DFT results

We ran DFT (LDA) on AlB2AsPSb (space group Cm) and found that its electron band mass is 0.39 m_0.
When potassium sodium tantalum oxide (K2NaTaO8) (space group I-42m, tetragonal) is calculated with mTASK, the electron band mass is 5.69 m_0.
We ran SCAN+rVV10 on Fr3CsAt4 (space group Im-3m, cubic) and found that its electron band mass is 0.21 m_0.
When barium strontium mercury antimonide (BaSrHgSb2) (space group Cmc21, orthorhombic) is calculated with MS-B86bl (remark: doubtful: the gap is so narrow that the bands may be inverted), the electron band mass is 0.09 m_0.
When Rb2ZrClBr5 (space group I4mm) is calculated with DFT-PBEsol (remark: doubtful), the electron band mass is 1.37 m_0.
When HfTiSe4 (space group Pmn21) is calculated with SCAN+rVV10 (remark: doubtful), the electron band mass is 0.89 m_0.
We ran vdW-DF2 on sodium strontium thallium chloride (NaSr2TlCl6) (space group R3, rhombohedral) and found that its electron band mass is 1.08 m_0.
We ran BEEF-vdW on Cd6SeS3Te2 (space group C2) and found that its electron band mass is 0.07 m_0.
When ordered Hg0.5Zn0.5Se (space group Cm, monoclinic) is calculated with r2SCAN+SOC, the electron band mass is 0.04 m_0.
When HgBe3S2Se2 (space group Pmm2, orthorhombic) is calculated with DFT (r2SCAN), the electron band mass is 0.30 m_0.
We ran DFT (LDA) on silver cadmium gallium selenide (AgCd2GaSe4) (space group I-42m, tetragonal) and found that its electron band mass is 0.05 m_0.
When Al3PAsSb (space group C222, orthorhombic) is calculated with HLE17, the electron band mass is 0.19 m_0.
When sodium aluminum gallium telluride (Na2AlGaTe4) (space group I-42m, tetragonal) is calculated with DFT-PBEsol, the electron band mass is 0.24 m_0.
When cesium sodium niobium selenide (Cs2NaNbSe4) (space group I-42m, tetragonal) is calculated with MS1, the electron band mass is 0.88 m_0.
We ran TASK on CaMgSi (space group F-43m) and found that its electron band mass is 0.35 m_0.
We ran DFT-PBEsol on Ca2ScIO6 (space group R3, rhombohedral) and found that its electron band mass is 0.99 m_0.
We ran DFT-PBEsol on Ca3AlAsO3 (space group P63/mmc, hexagonal) and found that its electron band mass is 0.16 m_0.
We ran DFT (r2SCAN) on rubidium sodium silver sulfide (RbNa2AgS2) (space group Pnnm, orthorhombic) and found that its electron band mass is 0.52 m_0.
When lithium scandium telluride (LiScTe2) (space group R-3m, rhombohedral) is calculated with DFT-PBEsol, the electron band mass is 0.46 m_0.
We ran DFT (LDA) on LiBaSeH (space group P4/nmm, tetragonal) and found that its electron band mass is 0.38 m_0.
We ran MS-PBEl on indium gallium aluminum phosphide (In3Ga2Al2P7) (space group R3m, rhombohedral) and found that its electron band mass is 0.21 m_0.
We ran WC on Ca2SbH (space group P4/nmm, tetragonal) and found that its electron band mass is 0.48 m_0.
When La3YSe8 (space group Cm) is calculated with WC (remark: doubtful), the electron band mass is 0.33 m_0.
We ran DFT-PBEsol on lithium vanadium selenide (LiVSe3) (space group Cm, monoclinic) and found that its electron band mass is 1.40 m_0.